First-principles data

Calculations on GaAl4Sb5 in R3m (carriers: electrons, level: amset-hse06, length: 16, thickness: 5, oxide: 1, gates: 2, supply: 0.7, off: -8) with DEVSIM, from AMSET on HSE06's bands yield an on-state current of the n-type transistor of 1502 μA/μm.